Simulation summary

| crystal | space group | case | method | remark | result |
|---|---|---|---|---|---|
| Al-terminated γ-TiAl(110) with one Al atom replaced by F at a depth of 5.5 Å | - | hkl relative to the 4-atom cell axes, relaxed F position is off-site | r2SCAN+rVV10 on rescaled rev-vdW-DF2 geometries | the same calculation in rev-vdW-DF2 missed its lab check on pure metals; the slab may have a lower magnetic state | E$_f$(F_Al) vs. HF(g) − 0.5 H$_2$(g) and solid Al 1.75 eV |
| step CH$_3$CH$_2$OH* + F* → CH$_3$CH$_2$O* + HF* on Mo(110) with a preadsorbed F coverage of 10.7 nm⁻² | - | simulation cell of 1.12 nm² in the surface plane | harmonic transition-state theory on optB88-vdW//rev-vdW-DF2 | the same calculation in rev-vdW-DF2 missed its lab check on clean surfaces' barriers; an adsorbed state may be short-lived; the layer has a lower arrangement that the search missed | log10 k$_b$ (s⁻¹ per site, unit coverages) at 300 °C 7.4 |
| an O vacancy with added 2 F near the interface of amorphous SiO2 on amorphous InGaZnO4 | - | 1.6 Å into the amorphous SiO2 from interface 1 | HSE06 hybrid DFT | one site in one model; not checked against measurements | DFT reaction energy of passivation against F$_2$ molecules, E$_F$ at mid-gap in amorphous InGaZnO$_4$ (negative values exothermic) -4.72 eV; energy of the passivation reaction with 2 HF that releases H$_2$ (negative = exothermic), E$_F$ at midgap of amorphous InGaZnO$_4$ 1.09 eV |
| amorphous ternary oxide containing gallium and zinc in a mole ratio of 1 to 2 | - | O atom (bonded to 1 Ga and 2 Zn; 1.63 Å from the defect) at interstitial H (charge -1; as a hydroxyl; nearest metals Ga at 2.4 Å, Zn at 2.5 Å, Zn at 2.5 Å, Zn at 2.6 Å and Zn at 3.0 Å) | r2SCAN meta-GGA | not checked against measurements; a learned potential made the glass; it may ionize in a larger cell; metals trap two of the electrons, and in HSE06 such forms are almost never as stable as charge +1; without the cell's charged background, about 0.2 eV higher per unit of positive charge; with the core hole its sign may differ | initial-state ΔBE(O 1s) vs. the O mean in the defect-free film -0.26 eV; change in the atom's initial-state O 1s binding energy on introducing the defect 0.13 eV |
| gas-phase abstraction Rh(acac)(cod) + OH → Rh(CH3C(O)CHC(CH2)O)(cod) + H2O | - | acac: acetylacetonate, cod: 1,5-cyclooctadiene | ωB97X-D3(BJ) | - | Δ‡S at 298 K and 1 bar (doublet PES, referenced to separated reactants) -170.5 J/(mol K); ΔZPE‡ (doublet, relative to separated reactants) 2.7 kJ mol⁻¹ |
| gaseous GeCl(NH2)3⁻ | - | doublet, anion of: triaminochlorogermane | ωB97X-D3(BJ) | - | Hirshfeld atomic charge of Ge 0.25 e; Hirshfeld atomic charge of Cl -0.52 e; minimum Hirshfeld fragment charge q(NH₂) of one amido ligand -0.25 e; most positive Hirshfeld partial charge on a single amido (NH₂) ligand -0.24 e; Hirshfeld N$_α$ − N$_β$ for the Ge atom 0.56; Hirshfeld N$_α$ − N$_β$ for the Cl atom 0.17 |
| gas-phase reaction Zr(NMe2)2(OH)2 → Zr(NMe2)2(OH) + OH | - | - | r2SCAN-D4//PBE0-D3(BJ) | not checked against measurements | enthalpy of bond dissociation at 298 K 505.4 kJ mol⁻¹ |
| interface between two B20 CoSi(001) slabs with 7.8 interfacial F atoms per nm² | - | from bottom to top, no twist between close-packed directions | r2SCAN + Landauer transport | this method missed its lab check on sharp joins of pure metals; an idealized interface; sensitive to the cell, as the crystal has few channels | spin-up specific resistance 142 fΩ m²; specific resistance of the spin-down channel 519 fΩ m² |
| gallium incorporated at one Si lattice site 3.1 Å beneath the PtSi(011) surface (Si-terminated) | - | unit cell with b < a < c | rev-vdW-DF2 | this method missed its lab check on pure metals | E$_{subst}$ for Ga replacing Si, with μ(Ga) = E(GaH$_3$, gas) − (3/2)E(H$_2$, gas) and μ(Si) = E(solid Si) per atom -1.65 eV; segregation energy ΔE$_{seg}$ referenced to a like site 5.1 Å beneath the surface (negative values favour this site) 0.06 eV |
| a-HfO$_2$/a-InGa$_3$Zn$_2$O$_8$ interface with a nearby oxygen vacancy | - | 0.9 Å into the amorphous HfO2 from interface 2, total charge +2, reaction: H in the O vacancy + H on a nearby anion → the vacancy + H2 | r2SCAN meta-GGA | one path at one site in one model; only H's modes are counted; not checked against measurements | vibrational zero-point term in the forward activation barrier for ¹H -0.131 eV; zero-point correction to the forward migration or reaction barrier for ²H -0.093 eV; zero-point vibrational energy correction to the reverse activation barrier, ordinary hydrogen (¹H) -0.030 eV; ZPVE correction to the reverse reaction barrier with D -0.021 eV; ZPE correction to the reaction energy (H) -0.101 eV; ΔE$_{ZPE}$ (reaction, D) -0.071 eV |
| amorphous In-Ga-Zn oxide (In:Ga:Zn = 3:1:2) | - | In atom (neighbours O at 2.16, 2.18, 2.20, 2.20, 2.22 and 2.30 Å; nearest metal In at 3.18 Å; 5.02 Å from the defect) at an O vacancy holding one H (charge 0; as H on metal; the missing O was bonded to 3 In and 1 Ga; nearest metals Zn at 1.7 Å, Ga at 1.8 Å, In at 2.5 Å, Zn at 2.9 Å and Zn at 3.5 Å) | HSE06 on r2SCAN geometries | not checked against measurements; a learned potential made the glass; this method's Ga and In couplings were 30 to 70% too small in two measured radicals; the isotropic part lacks core polarization; this form is never the stable one in HSE06 | ¹¹⁵In Fermi contact hyperfine coupling 161 MHz; A$_{min}$(¹¹⁵In) (hyperfine principal value of smallest magnitude) 156 MHz; ¹¹⁵In hyperfine coupling tensor principal component (intermediate in magnitude) 156 MHz; ¹¹⁵In hyperfine coupling tensor principal component (largest in magnitude) 171 MHz |
| Ne + Al system (two neutral atoms in free space) | - | pair energy minus the sum of the isolated-atom energies, lowest state found | scalar-relativistic CCSD(T) | not checked against measurements | interatomic potential at 0.1 Å 9784.5 eV; interatomic potential at 0.15 Å 5088.0 eV; interatomic potential at 0.2 Å 3062.6 eV; interatomic potential at 0.25 Å 1959.9 eV; interatomic potential at 0.3 Å 1300.1 eV; interatomic potential at 0.35 Å 892.6 eV |
| β-ZrF$_4$(100) bearing one additional ZrF$_4$ unit | - | reaction Zr* + F* + Zn(C2H5)2(g) → Zr(C2H5)* + ZnF(C2H5)(g) at the added Zr atom (originally bonded to 6 F), lateral cell area of 1.54 nm² | HSE06-D3(BJ)//r2SCAN+rVV10 | not checked against measurements | reaction energy of the ligand's uptake 0.73 eV |
| gaseous Se(SiMe3)Cl | - | name: chloro(trimethylsilyl)selenium | binary-encounter-Bethe (BEB) theory on Hartree-Fock orbitals with an ωB97M-V threshold | not checked against measurements | Maxwellian electron-impact ionization rate coefficient at T$_e$ = 2 eV 6e-16 m³/s; Maxwellian electron-impact ionization rate coefficient at T$_e$ = 3 eV 4.4e-15 m³/s; Maxwellian electron-impact ionization rate coefficient at T$_e$ = 5 eV 2.7e-14 m³/s; Maxwellian electron-impact ionization rate coefficient at T$_e$ = 10 eV 1.4e-13 m³/s |
| alpha-quartz SiO2 | P3221 | As on Si's site next to B on Si's site, in its lowest form at each charge | r2SCAN meta-GGA | not checked against measurements | ε(1+/0) − E$_v$ 0.09 eV; pressure coefficient of ε(+1/0) − E$_V$ 43 meV/GPa; pressure coefficient of the depth of the (+1/0) charge transition level below the conduction band edge 50 meV/GPa |
| Si on S's site in free-standing monolayer 2H-MoS2 | - | - | HSE06 hybrid DFT | not checked against measurements | formation energy when neutral (from diamond-structure Si and α-S) 3.69 eV |
| amorphous In-Ga-Zn oxide (In:Ga:Zn = 2:1:2) | - | In atom (bonded to 5 O at 2.07 to 2.13 Å), defect-free, quenched sample 4 | LAK on r2SCAN geometries | such values missed their lab check, which had only other elements; a learned potential made the glass | QCC C_Q for In-115 205 MHz |
| insertion reaction NbI$_5$ + SiF$_2$ → Nb(SiF$_2$I)I$_4$ in the gas phase | - | - | ωB97X-D3(BJ) | - | reaction entropy change ΔS at 298 K and a pressure of 1 bar -179.1 J/(mol K); ZPE correction to ΔH$_{rxn}$ 7.9 kJ mol⁻¹ |
| InGaZnO$_4$ | P2/m, no. 10 | $\mathrm{Va_{In}}$-$\mathrm{Si_{Ga}}$ complex, Ga and Zn ordered in rows, charge -1, spin 1/2, on the In site with 6 O at a mean 2.19 Å, about C1 symmetry, nucleus: In with 6 O at 2.13 to 2.23 Å, 5.1 Å from the atom with the most spin | DD-PBE0 on HSE06 geometries | the sign means little, as η is near 1 | C$_Q$(¹¹⁵In) -159 MHz |
| amorphous indium gallium zinc oxide with an atomic ratio of In:Ga:Zn = 1:4:1 | - | Zn atom (bonded to 5 O; 3.13 Å from the defect) at an O vacancy (charge 0; the missing O was bonded to 3 Ga; nearest metals Ga at 1.5 Å, Ga at 1.7 Å, Ga at 2.3 Å, Ga at 3.1 Å and Zn at 3.1 Å) | LAK on r2SCAN geometries | such values missed their lab check; a learned potential made the glass | ⁶⁷Zn quadrupolar coupling constant C_Q 13.6 MHz |
| pseudomorphic V on Ru(0001) | - | - | rev-vdW-DF2 | the same calculation in r2SCAN+rVV10 missed its lab check on wetting | layer 1 addition energy per atom, relative to the equilibrium bulk metal (negative: wets) 0.07 eV; energy per atom to add ML 2, referenced to strain-free bulk metal -0.15 eV; energy per atom to add ML 3, referenced to strain-free bulk metal 0.08 eV; Δγ for the first monolayer, bulk-metal reference 0.18 J m⁻² |
| NiSi | Pnma, no. 62 | freestanding 1.17 nm thick membrane with (010) surface orientation, made, 7 layers of atoms, upper face decorated with ordered fluorine adatoms at an areal density of 3.5 nm⁻² | PBEsol on rescaled r2SCAN geometries | - | N(E$_F$) per atom of the conductor 0.324 states/(eV atom) |
| the aqueous cleavage of the Si-C bond of Si(CH3)2(OH)-CH3 (a cluster model of a low-k organosilicate) by acid hydrolysis with H3O⁺ | - | 3 further explicit waters, etchant at 1 mol/L, dissociative path | ωB97M-V/C-PCM//B3LYP-D4 | this method missed its lab check; no saddle was found, so a constrained structure stands in for it; probably too high, as the hydronium must stay beside the bond | Gibbs free energy of TS3 (Si–O bond formation with H transfer) relative to the separated reactants at 25 °C 123.5 kJ mol⁻¹ |
| Zr vacancy on Al-terminated L12 Al3Zr(110) | - | most stable bulk-truncated termination | RPBE | not checked against measurements | effective formation energy, measured from the perfectly stoichiometric bulk crystal at 300 °C 1.27 eV |
| diamond cubic Si | Fd-3m | W on Si's site, neutral, 2 unpaired electrons, 1e20 defects/cm³ | HSE06 (partly with r2SCAN force constants) + T-matrix and Boltzmann transport | the same calculation in r2SCAN missed its lab check; leaves out scattering by the defect's spin or reorientation; from a small supercell, whose images affect the defect strongly | mean phonon-defect scattering rate τ⁻¹ at a frequency of 1 THz 1.4 ns⁻¹; mean phonon-defect scattering rate τ⁻¹ at a frequency of 1.5 THz 16 ns⁻¹; mean phonon-defect scattering rate τ⁻¹ at a frequency of 2 THz 570 ns⁻¹; mean phonon-defect scattering rate τ⁻¹ at a frequency of 3 THz 73 ns⁻¹; mean phonon-defect scattering rate τ⁻¹ at a frequency of 4 THz 150 ns⁻¹; mean phonon-defect scattering rate τ⁻¹ at a frequency of 6 THz 120 ns⁻¹ |
| β-Si3N4(0001) with 6.0 NH2 and 6.0 NH per nm² | - | reaction N-SiCl3* + NH3 → N-SiCl2(NH2)* + HCl (co-reactant's ligand exchange; following N-H* + SiCl4 → N-SiCl3* + HCl; the grafted Si is bonded to one NH of the surface), 1.50 nm² cell | ωB97M-V//r2SCAN+rVV10 | not checked against measurements | adsorption energy before reaction (negative if bound) -0.34 eV; reaction energy from separated reactants to separated products 0.26 eV; energy of reaction from isolated reactants to adsorbed products, before any product desorbs -0.76 eV; energy required to desorb the gaseous product 1.01 eV |
| hydroxylated bixbyite In$_2$O$_3$(111), with 3.4 bridging OH per nm², after replacing 0.6 OH per nm² by Br | - | reaction OH(surface) + 1/2 Br2(g) → Br(surface) + 1/2 O2(g) + 1/2 H2(g), lateral cell area of 1.78 nm² | RPBE//r2SCAN+rVV10 | not checked against measurements | average reaction energy from zero to this coverage 0.85 eV |
| CaHgSn | P63mc | r2SCAN structure | r2SCAN with spin–orbit coupling | - | product of bulk resistivity and electron mean free path for current along a, with constant mean free path 95.2 ×10⁻¹⁶ Ω m²; ρλ along the c axis at constant λ 193 ×10⁻¹⁶ Ω m²; constant-mean-free-path ρλ (harmonic mean over the three principal axes) 115 ×10⁻¹⁶ Ω m² |
| bare Ru(0001) slab | - | reaction CoCp(CO)2 → C7H4CoO2* + H* (by C-H scission; CoCp(CO)2 = dicarbonyl(cyclopentadienyl)cobalt) at a full inhibitor layer of butanethiol (bound by BuSH → C4H9S* + ½ H2; 5.7 per nm²), supercell area 1.57 nm², p$_{gas}$ = 10 Pa | transition-state theory on r2SCAN+rVV10 | not checked against measurements; a higher saddle may lie on the way; an unconfirmed saddle; the inhibitors move aside, over an unknown barrier; with estimated vibrations | log10 of the pre-exponential factor for the reaction from the adsorbed state in s⁻¹ at 250 °C 11.6; log10 of the rate constant from the adsorbed state in s⁻¹ at 250 °C -15.3 |
| amorphous indium gallium zinc oxide with an atomic ratio of In:Ga:Zn = 1:1:4 | - | H atom (of a hydroxyl; nearest O at 0.979 and 2.30 Å; its O has Zn at 2.00 Å (which has 4 O), In at 2.28 Å (5 O), In at 2.42 Å (3 O)) at interstitial H (charge -1; as a hydroxyl; nearest metals Zn at 2.5 Å, Zn at 2.6 Å, In at 2.7 Å, In at 2.8 Å and Zn at 2.9 Å) | r2SCAN meta-GGA | such values missed their lab check, which had only other elements; a learned potential made the glass; it may ionize in a larger cell; metals trap two of the electrons, and in HSE06 such forms are almost never as stable as charge +1 | C_Q (e²qQ/h) of ²H 0.262 MHz; quadrupole asymmetry parameter η 0.00 |
| O$_3$(ads) on Si$_{0.5}$Ge$_{0.5}$(100)-(2×1)-Cl, with two Cl per dimer, one on each atom | - | not dissociated, surface concentration 0.82E14 cm-2 | r2SCAN+rVV10 | one random arrangement of the alloy; at best metastable, as a reacted form is lower in r2SCAN+rVV10; a bond of the surface opens | shortest bond from adsorbate O to surface Si 1.69 angstrom; largest change in O–O bond distance upon adsorption 0.213 angstrom |
| wurtzite AlN | P63mc | C on Al's site, neutral, 1 unpaired electron, C relaxed off the site, 1e20 defects/cm³ | PBEsol (partly with r2SCAN force constants) + T-matrix and Boltzmann transport | the same calculation in r2SCAN missed its lab check; leaves out scattering by the defect's spin or reorientation | average inverse relaxation time for phonon-defect scattering at 2 THz (force-constant change ΔK only) 0.34 ns⁻¹; average inverse relaxation time for phonon-defect scattering at 3 THz (force-constant change ΔK only) 1.9 ns⁻¹; average inverse relaxation time for phonon-defect scattering at 4 THz (force-constant change ΔK only) 8.9 ns⁻¹; average inverse relaxation time for phonon-defect scattering at 6 THz (force-constant change ΔK only) 83 ns⁻¹; average inverse relaxation time for phonon-defect scattering at 8 THz (force-constant change ΔK only) 100 ns⁻¹; average inverse relaxation time for phonon-defect scattering at 12 THz (force-constant change ΔK only) 92 ns⁻¹ |